Relaxed structures from a DFT study of the ligand transfer O* + BF3 → O-BF2* + F*, which hands F to a top Y atom (originally bonded to 5 O) on bare bixbyite Y2O3(111)

They can include metastable forms and reference structures, such as a clean host or a free molecule. Learned potentials proposed many of the starting structures, and made any amorphous part.

A slab (BF3O72Y48), relaxed in r2SCAN+rVV10 with the first 40 atoms held:
124
Lattice="14.9658 0 0 -7.4829 12.9608 0 0 0 22.5" pbc="T T F"
O -0.028 6.558 6
O -1.793 9.699 6
O 1.81 9.658 6
O 3.585 6.307 6.317
O -3.818 6.697 6.316
O 0.222 12.912 6.317
O 9.199 3.11 6.449
O 7.665 6.412 6.45
O 10.955 0.029 6.457
O 5.573 3.434 6.451
O 2.027 3.454 6.459
O 9.457 9.473 6.458
Y -0.003 8.639 6.75
Y 7.278 2.026 6.811
Y 9.565 5.29 6.811
Y 5.596 5.64 6.811
Y -1.866 5.791 6.893
Y 3.394 8.45 6.894
Y -1.538 11.675 6.894
Y 11.103 2.109 7.04
Y 3.754 2.286 7.041
Y 1.62 5.534 7.039
Y 7.582 8.562 7.041
Y -3.504 8.785 7.039
Y 1.873 11.597 7.039
Y 0.318 2.337 7.259
Y -5.621 11.512 7.259
Y 5.294 12.068 7.259
O 1.976 0.774 7.368
O 13.301 1.325 7.368
O 7.161 10.857 7.368
O 5.379 0.816 7.641
O 11.563 4.25 7.64
O 5.496 7.889 7.642
O -0.355 4.382 7.806
O 3.86 10.463 7.806
O -3.515 11.071 7.805
O -1.696 7.598 8.076
O 1.743 7.694 8.076
O -0.058 10.624 8.076
O 7.55 2.28 8.978
O 5.679 5.271 8.976
O 9.206 5.398 8.979
O 10.997 1.9 9.215
O 3.625 2.481 9.213
O 7.818 8.573 9.212
O 0.288 2.117 9.442
O 2.009 5.123 9.359
O -4.05 8.646 9.36
O -5.803 11.648 9.439
O 2.031 12.135 9.356
O 5.506 12.162 9.439
Y 2.135 0.874 9.834
Y 5.575 1.334 9.809
Y 13.133 1.415 9.826
Y 11.006 4.164 9.817
Y 5.848 7.456 9.808
Y 7.172 10.668 9.833
Y -0.001 4.333 10.023
Y 7.475 4.314 10.018
Y -3.743 10.789 10.023
Y 3.736 10.803 10.015
Y 9.106 1.177 10.225
Y 3.949 4.473 10.224
Y 1.838 7.232 10.192
Y 9.378 7.293 10.214
Y -2.137 7.745 10.213
Y 0.3 10.924 10.203
O -0.271 6.532 10.585
O 1.977 9.449 10.594
O -1.69 9.944 10.605
O -2.013 3.515 10.696
O 5.442 9.466 10.672
O -3.445 12.938 10.677
O 7.141 0.061 10.82
O 11.322 6.144 10.85
O 3.974 6.732 10.821
O 9.275 3.355 11.049
O 5.748 3.234 11.056
O 7.401 6.356 11.053
O 13.215 0.947 11.959
O 1.687 1.047 11.958
O 7.537 10.971 11.959
O -3.978 10.507 12.238
O 3.616 11.141 12.227
O 0.303 4.278 12.267
O 9.459 0.743 12.397
O 3.377 4.383 12.39
O 9.561 7.835 12.39
O 1.679 7.326 12.622
O -1.97 7.821 12.601
O 0.308 10.73 12.665
Y -0.253 6.354 12.798
Y 2.186 9.54 12.776
Y -1.869 10.059 12.791
Y 7.373 0.066 12.995
Y -1.614 3.044 12.977
Y 11.12 6.449 13.029
Y 3.853 6.526 12.994
Y 5.6 9.999 12.989
Y -3.985 12.808 12.992
Y 11.558 0.184 13.145
Y 1.856 2.848 13.153
Y 9.354 2.998 13.216
Y 5.387 3.338 13.225
Y 7.648 6.606 13.222
Y 9.009 9.927 13.159
Y 7.482 12.945 13.281
O 9.361 5.207 13.534
O 7.285 2.22 13.572
O 5.748 5.517 13.579
O 4.005 8.605 13.563
O -1.984 12.112 13.559
O 3.801 1.936 13.715
O 11.378 2.344 13.684
O 7.244 8.684 13.709
O -2.045 5.154 13.773
O 0.009 2.06 14.016
O -5.697 11.902 14.032
O 5.663 11.938 14.024
B -1.936 5.705 15.082
F -0.684 6.497 15.118
F -3.007 6.694 15.238
F -1.942 4.84 16.122

A slab (BF3O72Y48), relaxed in r2SCAN+rVV10 with the first 40 atoms held:
124
Lattice="14.9658 0 0 -7.4829 12.9608 0 0 0 22.5" pbc="T T F"
O -0.028 6.558 6
O -1.793 9.699 6
O 1.81 9.658 6
O 3.585 6.307 6.317
O -3.818 6.697 6.316
O 0.222 12.912 6.317
O 9.199 3.11 6.449
O 7.665 6.412 6.45
O 10.955 0.029 6.457
O 5.573 3.434 6.451
O 2.027 3.454 6.459
O 9.457 9.473 6.458
Y -0.003 8.639 6.75
Y 7.278 2.026 6.811
Y 9.565 5.29 6.811
Y 5.596 5.64 6.811
Y -1.866 5.791 6.893
Y 3.394 8.45 6.894
Y -1.538 11.675 6.894
Y 11.103 2.109 7.04
Y 3.754 2.286 7.041
Y 1.62 5.534 7.039
Y 7.582 8.562 7.041
Y -3.504 8.785 7.039
Y 1.873 11.597 7.039
Y 0.318 2.337 7.259
Y -5.621 11.512 7.259
Y 5.294 12.068 7.259
O 1.976 0.774 7.368
O 13.301 1.325 7.368
O 7.161 10.857 7.368
O 5.379 0.816 7.641
O 11.563 4.25 7.64
O 5.496 7.889 7.642
O -0.355 4.382 7.806
O 3.86 10.463 7.806
O -3.515 11.071 7.805
O -1.696 7.598 8.076
O 1.743 7.694 8.076
O -0.058 10.624 8.076
O 7.551 2.278 8.994
O 5.679 5.267 8.985
O 9.202 5.394 8.981
O 10.99 1.896 9.217
O 3.635 2.488 9.219
O 7.817 8.574 9.213
O -4.05 8.651 9.349
O 0.291 2.114 9.435
O 2.013 5.128 9.358
O -5.807 11.648 9.434
O 2.03 12.141 9.365
O 5.503 12.156 9.436
Y 2.135 0.875 9.825
Y 5.584 1.336 9.83
Y 13.132 1.411 9.832
Y 11.008 4.159 9.809
Y 5.852 7.456 9.811
Y 7.167 10.668 9.833
Y -0.002 4.322 10.009
Y 7.482 4.313 10.043
Y -3.752 10.795 10.01
Y 3.737 10.805 10.017
Y 3.952 4.479 10.228
Y 1.827 7.229 10.199
Y 9.381 7.297 10.223
Y -2.142 7.759 10.193
Y 0.303 10.928 10.191
Y 9.107 1.186 10.261
O -0.292 6.529 10.592
O 1.97 9.446 10.597
O -1.691 9.946 10.59
O -2.009 3.511 10.667
O 5.438 9.463 10.677
O -3.447 12.939 10.664
O 11.336 6.156 10.813
O 3.962 6.743 10.819
O 7.155 0.053 10.851
O 5.751 3.235 11.103
O 9.289 3.365 11.076
O 7.408 6.359 11.057
O 1.67 1.031 11.942
O 13.218 0.935 11.952
O 7.529 10.972 11.956
O 0.356 4.262 12.218
O -3.991 10.513 12.215
O 3.608 11.149 12.229
O 9.46 0.777 12.448
O 3.385 4.404 12.415
O 9.581 7.832 12.385
O 1.659 7.324 12.662
O -1.976 7.859 12.656
O 0.305 10.715 12.678
Y -0.319 6.304 12.772
Y 2.186 9.532 12.778
Y -1.898 10.07 12.763
Y -1.599 3.109 12.973
Y 11.219 6.376 12.986
Y 3.85 6.56 12.995
Y 5.604 10.004 12.994
Y -3.998 12.811 12.975
Y -0.061 12.901 13.045
Y 1.838 2.836 13.131
Y 9.007 9.921 13.141
Y 11.576 0.187 13.157
Y 7.686 6.616 13.224
Y 9.489 3.042 13.271
Y 5.279 3.412 13.264
Y 7.479 12.954 13.281
O -1.997 12.114 13.513
O 7.272 2.258 13.568
O -2.029 5.185 13.555
O 9.414 5.229 13.554
O 5.745 5.567 13.565
O 3.999 8.627 13.582
O 3.771 1.932 13.688
O 11.441 2.342 13.703
O 7.248 8.685 13.71
O 0.022 2.074 14.029
O -5.698 11.895 14.025
O 5.67 11.935 14.035
B 7.33 2.143 14.985
F 7.417 0.751 15.34
F 8.535 2.749 15.465
F 6.215 2.753 15.575

A slab (BF3O72Y48), relaxed in r2SCAN+rVV10 with the first 40 atoms held:
124
Lattice="14.9658 0 0 -7.4829 12.9608 0 0 0 22.5" pbc="T T F"
O -0.028 6.558 6
O -1.793 9.699 6
O 1.81 9.658 6
O 3.585 6.307 6.317
O -3.818 6.697 6.316
O 0.222 12.912 6.317
O 9.199 3.11 6.449
O 7.665 6.412 6.45
O 10.955 0.029 6.457
O 5.573 3.434 6.451
O 2.027 3.454 6.459
O 9.457 9.473 6.458
Y -0.003 8.639 6.75
Y 7.278 2.026 6.811
Y 9.565 5.29 6.811
Y 5.596 5.64 6.811
Y -1.866 5.791 6.893
Y 3.394 8.45 6.894
Y -1.538 11.675 6.894
Y 11.103 2.109 7.04
Y 3.754 2.286 7.041
Y 1.62 5.534 7.039
Y 7.582 8.562 7.041
Y -3.504 8.785 7.039
Y 1.873 11.597 7.039
Y 0.318 2.337 7.259
Y -5.621 11.512 7.259
Y 5.294 12.068 7.259
O 1.976 0.774 7.368
O 13.301 1.325 7.368
O 7.161 10.857 7.368
O 5.379 0.816 7.641
O 11.563 4.25 7.64
O 5.496 7.889 7.642
O -0.355 4.382 7.806
O 3.86 10.463 7.806
O -3.515 11.071 7.805
O -1.696 7.598 8.076
O 1.743 7.694 8.076
O -0.058 10.624 8.076
O 7.561 2.275 8.982
O 5.678 5.275 8.973
O 9.206 5.4 8.976
O 10.997 1.901 9.216
O 3.625 2.481 9.21
O 7.819 8.57 9.209
O 0.28 2.106 9.445
O 1.997 5.127 9.354
O -4.048 8.655 9.355
O -5.8 11.648 9.434
O 2.038 12.138 9.368
O 5.505 12.156 9.446
Y 2.137 0.873 9.827
Y 5.586 1.336 9.815
Y 11.007 4.165 9.809
Y 5.848 7.452 9.805
Y 7.175 10.663 9.826
Y 13.119 1.404 9.859
Y -0.008 4.317 10.011
Y 7.48 4.316 10.014
Y -3.744 10.797 10.018
Y 3.737 10.795 10.017
Y 9.122 1.19 10.25
Y 3.944 4.476 10.209
Y 1.82 7.225 10.2
Y 9.381 7.299 10.222
Y -2.143 7.763 10.2
Y 0.309 10.932 10.205
O -0.301 6.521 10.599
O 1.973 9.438 10.601
O -1.683 9.948 10.598
O -2.016 3.508 10.688
O 5.444 9.46 10.667
O -3.437 12.942 10.672
O 7.161 0.066 10.843
O 11.334 6.156 10.816
O 3.957 6.737 10.814
O 5.738 3.245 11.035
O 7.403 6.357 11.047
O 9.28 3.372 11.063
O 1.687 1.03 11.948
O 7.558 10.957 11.941
O 13.137 0.977 12.011
O 0.335 4.244 12.235
O -3.965 10.524 12.232
O 3.61 11.118 12.239
O 9.499 0.806 12.434
O 3.378 4.379 12.375
O 9.582 7.826 12.384
O 1.648 7.304 12.665
O -1.984 7.861 12.67
O 0.321 10.737 12.665
Y -0.337 6.302 12.778
Y 2.177 9.512 12.785
Y -1.862 10.086 12.779
Y 7.4 0.063 13.018
Y -1.564 3.107 12.983
Y 11.196 6.355 12.989
Y 3.843 6.517 12.988
Y 5.623 9.956 12.976
Y -3.978 12.808 12.99
Y 1.866 2.832 13.136
Y 9.026 9.918 13.145
Y 11.548 0.074 13.225
Y 5.36 3.353 13.202
Y 7.671 6.61 13.215
Y 9.248 3.02 13.264
Y 7.487 12.94 13.274
O 7.237 2.232 13.496
O -2.05 5.165 13.546
O 9.368 5.21 13.543
O 5.75 5.525 13.563
O 4.006 8.589 13.56
O -1.969 12.128 13.567
O 3.8 1.933 13.712
O 7.267 8.677 13.716
O 11.416 2.366 13.938
O 0.033 2.064 14.019
O -5.69 11.899 14.024
O 5.719 11.87 13.994
B 11.066 2.083 15.293
F 10.895 0.609 15.389
F 9.725 2.586 15.533
F 11.92 2.504 16.255

A slab (BF3O72Y48), relaxed in r2SCAN+rVV10 with the first 40 atoms held:
124
Lattice="14.9658 0 0 -7.4829 12.9608 0 0 0 22.5" pbc="T T F"
O -0.028 6.558 6
O -1.793 9.699 6
O 1.81 9.658 6
O 3.585 6.307 6.317
O -3.818 6.697 6.316
O 0.222 12.912 6.317
O 9.199 3.11 6.449
O 7.665 6.412 6.45
O 10.955 0.029 6.457
O 5.573 3.434 6.451
O 2.027 3.454 6.459
O 9.457 9.473 6.458
Y -0.003 8.639 6.75
Y 7.278 2.026 6.811
Y 9.565 5.29 6.811
Y 5.596 5.64 6.811
Y -1.866 5.791 6.893
Y 3.394 8.45 6.894
Y -1.538 11.675 6.894
Y 11.103 2.109 7.04
Y 3.754 2.286 7.041
Y 1.62 5.534 7.039
Y 7.582 8.562 7.041
Y -3.504 8.785 7.039
Y 1.873 11.597 7.039
Y 0.318 2.337 7.259
Y -5.621 11.512 7.259
Y 5.294 12.068 7.259
O 1.976 0.774 7.368
O 13.301 1.325 7.368
O 7.161 10.857 7.368
O 5.379 0.816 7.641
O 11.563 4.25 7.64
O 5.496 7.889 7.642
O -0.355 4.382 7.806
O 3.86 10.463 7.806
O -3.515 11.071 7.805
O -1.696 7.598 8.076
O 1.743 7.694 8.076
O -0.058 10.624 8.076
O 7.554 2.277 8.978
O 5.662 5.272 8.974
O 9.205 5.406 8.969
O 11.004 1.916 9.214
O 3.633 2.478 9.22
O 7.82 8.566 9.207
O 1.999 5.136 9.369
O -4.059 8.648 9.351
O -5.806 11.655 9.433
O 2.043 12.134 9.359
O 5.515 12.156 9.445
O 0.267 2.102 9.457
Y 2.137 0.88 9.836
Y 5.606 1.314 9.841
Y 11.009 4.175 9.792
Y 5.845 7.45 9.806
Y 7.174 10.663 9.82
Y 13.098 1.387 9.899
Y 0.003 4.326 10.004
Y 7.463 4.323 9.987
Y -3.755 10.796 10.011
Y 3.736 10.778 10.006
Y 9.124 1.182 10.222
Y 3.937 4.473 10.229
Y 1.828 7.264 10.226
Y 9.376 7.298 10.221
Y -2.147 7.763 10.192
Y 0.301 10.921 10.211
O -0.293 6.531 10.612
O 1.997 9.458 10.641
O -1.722 9.938 10.562
O -2.014 3.515 10.688
O 5.463 9.449 10.657
O -3.44 12.941 10.683
O 11.329 6.152 10.819
O 3.956 6.736 10.83
O 7.214 0.067 10.89
O 9.261 3.415 11.043
O 7.402 6.351 11.05
O 5.755 3.235 11.055
O 7.546 10.978 11.945
O 1.678 1.047 11.963
O 13.025 0.994 12.083
O 0.325 4.237 12.244
O -3.983 10.543 12.232
O 3.696 11.116 12.185
O 9.595 0.932 12.366
O 3.379 4.372 12.398
O 9.58 7.824 12.387
O 0.234 10.652 12.516
O 1.639 7.344 12.712
O -1.997 7.851 12.675
Y -0.33 6.323 12.784
Y -1.878 10.086 12.754
Y -1.547 3.121 12.933
Y 2.186 9.646 12.883
Y 11.197 6.366 12.988
Y 3.827 6.538 13.002
Y 5.633 9.954 12.962
Y -3.951 12.812 13
Y 9.022 9.935 13.143
Y 0.099 12.89 13.117
Y 1.871 2.832 13.16
Y 9.245 3.03 13.17
Y 5.393 3.329 13.217
Y 7.67 6.608 13.217
Y 3.935 12.911 13.34
Y 7.45 12.944 13.277
O 7.315 2.205 13.577
O -2.063 5.146 13.552
O 9.377 5.2 13.59
O 5.752 5.512 13.571
O 4.013 8.61 13.561
O -1.912 12.14 13.555
O 3.806 1.937 13.735
O 7.275 8.674 13.715
O -0.002 2.076 14.042
O -5.701 11.92 14.022
O 5.701 11.86 14.037
O 11.351 2.401 14.181
F 1.973 11.85 14.225
B 11.506 2.128 15.473
F 11.404 0.829 15.86
F 11.728 3 16.44

A slab (BF3O72Y48), relaxed in r2SCAN+rVV10 with the first 40 atoms held:
124
Lattice="14.9658 0 0 -7.4829 12.9608 0 0 0 22.5" pbc="T T F"
O -0.028 6.558 6
O -1.793 9.699 6
O 1.81 9.658 6
O 3.585 6.307 6.317
O -3.818 6.697 6.316
O 0.222 12.912 6.317
O 9.199 3.11 6.449
O 7.665 6.412 6.45
O 10.955 0.029 6.457
O 5.573 3.434 6.451
O 2.027 3.454 6.459
O 9.457 9.473 6.458
Y -0.003 8.639 6.75
Y 7.278 2.026 6.811
Y 9.565 5.29 6.811
Y 5.596 5.64 6.811
Y -1.866 5.791 6.893
Y 3.394 8.45 6.894
Y -1.538 11.675 6.894
Y 11.103 2.109 7.04
Y 3.754 2.286 7.041
Y 1.62 5.534 7.039
Y 7.582 8.562 7.041
Y -3.504 8.785 7.039
Y 1.873 11.597 7.039
Y 0.318 2.337 7.259
Y -5.621 11.512 7.259
Y 5.294 12.068 7.259
O 1.976 0.774 7.368
O 13.301 1.325 7.368
O 7.161 10.857 7.368
O 5.379 0.816 7.641
O 11.563 4.25 7.64
O 5.496 7.889 7.642
O -0.355 4.382 7.806
O 3.86 10.463 7.806
O -3.515 11.071 7.805
O -1.696 7.598 8.076
O 1.743 7.694 8.076
O -0.058 10.624 8.076
O 7.533 2.293 8.974
O 5.667 5.275 8.979
O 9.21 5.413 8.973
O 11.003 1.909 9.207
O 3.627 2.481 9.221
O 7.827 8.57 9.207
O 2.032 12.129 9.34
O 1.994 5.14 9.384
O -4.052 8.634 9.354
O -5.801 11.652 9.436
O 5.523 12.163 9.431
O 0.276 2.126 9.455
Y 2.135 0.882 9.841
Y 5.597 1.315 9.838
Y 10.996 4.149 9.8
Y 5.848 7.457 9.806
Y 7.172 10.672 9.824
Y 13.116 1.392 9.858
Y -0.002 4.338 10.027
Y 7.464 4.315 10.011
Y -3.749 10.793 10.016
Y 3.738 10.8 10.009
Y 9.098 1.172 10.199
Y 3.939 4.474 10.238
Y 1.859 7.288 10.216
Y 9.366 7.295 10.198
Y -2.136 7.752 10.184
Y 0.297 10.916 10.213
O -0.264 6.564 10.62
O 2.011 9.478 10.643
O -1.721 9.901 10.581
O -2.028 3.518 10.711
O 5.468 9.459 10.655
O -3.45 12.935 10.684
O 3.972 6.742 10.829
O 7.174 0.046 10.858
O 11.339 6.135 10.85
O 9.267 3.402 11.034
O 5.746 3.236 11.065
O 7.41 6.363 11.055
O 13.164 0.936 12.004
O 1.684 1.069 11.966
O 7.55 10.984 11.953
O -3.983 10.518 12.229
O 3.717 11.157 12.172
O 9.517 0.843 12.294
O 0.243 4.299 12.304
O 3.353 4.398 12.401
O 9.602 7.821 12.394
O 0.225 10.634 12.523
O 1.675 7.376 12.683
Y -0.198 6.385 12.788
O -1.987 7.776 12.759
Y -1.877 10.066 12.776
Y -1.66 2.957 12.942
Y 2.221 9.724 12.892
Y 11.111 6.415 12.96
Y 3.852 6.556 13.003
Y 5.623 10.005 12.971
Y -3.949 12.819 13.001
Y 9.02 9.946 13.148
Y 0.09 12.901 13.107
Y 1.851 2.857 13.162
Y 9.348 2.979 13.193
Y 5.417 3.306 13.234
Y 7.651 6.598 13.224
Y 11.42 0.094 13.31
Y 7.459 12.944 13.288
O 7.314 2.17 13.585
O 9.39 5.216 13.575
O 5.755 5.505 13.575
O 4.021 8.633 13.562
O -1.931 12.111 13.551
O 3.792 1.949 13.733
O 7.275 8.673 13.696
O 11.366 2.347 13.753
O -0.015 2.078 14.038
O -2.061 5.163 14.026
O -5.685 11.912 14.027
O 5.68 11.914 14.05
F 1.997 11.865 14.223
B -1.546 5.334 15.23
F -0.282 5.882 15.31
F -2.118 5.105 16.393

A slab (BF3O72Y48), relaxed in r2SCAN+rVV10 with the first 40 atoms held:
124
Lattice="14.9658 0 0 -7.4829 12.9608 0 0 0 22.5" pbc="T T F"
O -0.028 6.558 6
O -1.793 9.699 6
O 1.81 9.658 6
O 3.585 6.307 6.317
O -3.818 6.697 6.316
O 0.222 12.912 6.317
O 9.199 3.11 6.449
O 7.665 6.412 6.45
O 10.955 0.029 6.457
O 5.573 3.434 6.451
O 2.027 3.454 6.459
O 9.457 9.473 6.458
Y -0.003 8.639 6.75
Y 7.278 2.026 6.811
Y 9.565 5.29 6.811
Y 5.596 5.64 6.811
Y -1.866 5.791 6.893
Y 3.394 8.45 6.894
Y -1.538 11.675 6.894
Y 11.103 2.109 7.04
Y 3.754 2.286 7.041
Y 1.62 5.534 7.039
Y 7.582 8.562 7.041
Y -3.504 8.785 7.039
Y 1.873 11.597 7.039
Y 0.318 2.337 7.259
Y -5.621 11.512 7.259
Y 5.294 12.068 7.259
O 1.976 0.774 7.368
O 13.301 1.325 7.368
O 7.161 10.857 7.368
O 5.379 0.816 7.641
O 11.563 4.25 7.64
O 5.496 7.889 7.642
O -0.355 4.382 7.806
O 3.86 10.463 7.806
O -3.515 11.071 7.805
O -1.696 7.598 8.076
O 1.743 7.694 8.076
O -0.058 10.624 8.076
O 7.533 2.292 8.972
O 5.664 5.277 8.978
O 9.21 5.413 8.972
O 11.007 1.912 9.209
O 3.628 2.482 9.22
O 7.822 8.571 9.206
O 2.033 12.129 9.341
O 1.994 5.142 9.382
O -4.055 8.636 9.351
O -5.802 11.651 9.435
O 5.521 12.163 9.433
O 0.277 2.122 9.455
Y 2.139 0.879 9.837
Y 5.6 1.315 9.838
Y 11.002 4.157 9.807
Y 5.844 7.459 9.806
Y 7.171 10.671 9.825
Y 13.114 1.393 9.865
Y 0.001 4.327 10.022
Y 7.466 4.315 10.007
Y -3.751 10.793 10.016
Y 3.738 10.801 10.011
Y 9.103 1.175 10.198
Y 3.94 4.474 10.236
Y 1.855 7.287 10.214
Y 9.363 7.295 10.193
Y -2.144 7.756 10.184
Y 0.297 10.919 10.212
O -0.269 6.556 10.62
O 2.009 9.473 10.65
O -1.722 9.908 10.577
O -2.021 3.519 10.716
O 5.465 9.46 10.656
O -3.445 12.933 10.68
O 3.963 6.745 10.831
O 7.18 0.051 10.86
O 11.335 6.147 10.856
O 9.268 3.4 11.025
O 5.749 3.238 11.063
O 7.404 6.363 11.051
O 13.161 0.94 12.012
O 1.693 1.058 11.959
O 7.548 10.983 11.953
O -3.983 10.518 12.232
O 3.714 11.164 12.175
O 9.529 0.852 12.295
O 0.259 4.29 12.295
O 3.359 4.396 12.398
O 9.58 7.84 12.38
O 0.227 10.641 12.521
O 1.649 7.36 12.716
O -1.983 7.788 12.734
Y -0.23 6.367 12.765
Y -1.875 10.073 12.773
Y 2.217 9.731 12.896
Y -1.632 2.966 12.962
Y 11.091 6.469 12.978
Y 3.843 6.554 13.003
Y 5.619 10.006 12.972
Y -3.945 12.816 12.999
Y 0.095 12.907 13.107
Y 1.863 2.845 13.154
Y 9.353 2.988 13.183
Y 5.421 3.308 13.231
Y 7.641 6.601 13.22
Y 9.015 9.949 13.153
Y 11.428 0.105 13.312
Y 7.463 12.939 13.285
O 9.385 5.221 13.546
O -1.925 12.116 13.55
O 7.321 2.177 13.58
O 5.748 5.51 13.578
O 4.013 8.632 13.559
O 3.803 1.945 13.728
O 7.267 8.676 13.7
O 11.376 2.379 13.776
O 0.011 2.06 14.03
O -1.985 5.15 14.006
O -5.682 11.914 14.029
O 5.679 11.915 14.051
F 1.994 11.868 14.224
B -2.389 5.309 15.258
F -3.346 6.258 15.505
F -1.923 4.691 16.323

A slab (BF3O72Y48), relaxed in r2SCAN+rVV10 with the first 40 atoms held:
124
Lattice="14.9658 0 0 -7.4829 12.9608 0 0 0 22.5" pbc="T T F"
O -0.028 6.558 6
O -1.793 9.699 6
O 1.81 9.658 6
O 3.585 6.307 6.317
O -3.818 6.697 6.316
O 0.222 12.912 6.317
O 9.199 3.11 6.449
O 7.665 6.412 6.45
O 10.955 0.029 6.457
O 5.573 3.434 6.451
O 2.027 3.454 6.459
O 9.457 9.473 6.458
Y -0.003 8.639 6.75
Y 7.278 2.026 6.811
Y 9.565 5.29 6.811
Y 5.596 5.64 6.811
Y -1.866 5.791 6.893
Y 3.394 8.45 6.894
Y -1.538 11.675 6.894
Y 11.103 2.109 7.04
Y 3.754 2.286 7.041
Y 1.62 5.534 7.039
Y 7.582 8.562 7.041
Y -3.504 8.785 7.039
Y 1.873 11.597 7.039
Y 0.318 2.337 7.259
Y -5.621 11.512 7.259
Y 5.294 12.068 7.259
O 1.976 0.774 7.368
O 13.301 1.325 7.368
O 7.161 10.857 7.368
O 5.379 0.816 7.641
O 11.563 4.25 7.64
O 5.496 7.889 7.642
O -0.355 4.382 7.806
O 3.86 10.463 7.806
O -3.515 11.071 7.805
O -1.696 7.598 8.076
O 1.743 7.694 8.076
O -0.058 10.624 8.076
O 7.552 2.279 8.978
O 5.661 5.276 8.974
O 9.205 5.406 8.968
O 11.002 1.915 9.213
O 3.632 2.478 9.22
O 7.819 8.569 9.208
O -4.058 8.649 9.35
O 1.996 5.137 9.368
O -5.805 11.652 9.435
O 2.044 12.135 9.36
O 5.514 12.156 9.444
O 0.27 2.104 9.455
Y 2.139 0.877 9.834
Y 5.606 1.315 9.841
Y 11.005 4.171 9.799
Y 5.844 7.452 9.807
Y 7.173 10.665 9.823
Y 13.102 1.391 9.887
Y 0 4.325 10.005
Y 7.465 4.324 9.991
Y -3.752 10.795 10.011
Y 3.736 10.776 10.002
Y 9.119 1.188 10.222
Y 3.938 4.475 10.224
Y 1.824 7.261 10.226
Y 9.376 7.298 10.216
Y -2.145 7.761 10.191
Y 0.302 10.923 10.211
O -0.295 6.528 10.617
O 1.996 9.456 10.641
O -1.717 9.935 10.565
O -2.014 3.511 10.691
O 5.463 9.451 10.663
O -3.437 12.938 10.681
O 11.331 6.154 10.812
O 3.953 6.74 10.828
O 7.213 0.064 10.888
O 7.401 6.355 11.048
O 5.751 3.239 11.05
O 9.254 3.416 11.05
O 1.682 1.034 11.959
O 7.539 10.981 11.953
O 13.045 0.987 12.067
O 0.326 4.239 12.246
O -3.98 10.538 12.231
O 3.693 11.121 12.18
O 9.586 0.943 12.363
O 3.381 4.377 12.393
O 9.579 7.826 12.383
O 0.242 10.654 12.527
O 1.633 7.343 12.714
O -1.995 7.844 12.679
Y -0.333 6.313 12.791
Y -1.875 10.081 12.756
Y -1.534 3.1 12.945
Y 2.187 9.641 12.877
Y 11.195 6.365 12.976
Y 3.829 6.539 12.999
Y 5.63 9.963 12.97
Y -3.948 12.807 12.999
Y 1.879 2.828 13.147
Y 9.023 9.932 13.14
Y 0.093 12.891 13.12
Y 9.21 3.021 13.198
Y 5.384 3.331 13.212
Y 7.672 6.61 13.214
Y 3.944 12.937 13.29
Y 7.458 12.942 13.287
O 7.281 2.189 13.556
O -2.08 5.126 13.568
O 9.383 5.202 13.573
O 5.754 5.516 13.567
O 4.013 8.613 13.561
O -1.913 12.13 13.559
O 3.807 1.933 13.729
O 7.273 8.677 13.715
O 0.028 2.067 14.031
O -5.697 11.912 14.025
O 5.68 11.879 14.052
O 11.402 2.357 14.162
F 1.995 11.907 14.245
B 11.211 2.827 15.392
F 9.93 3.054 15.79
F 12.148 3.085 16.285
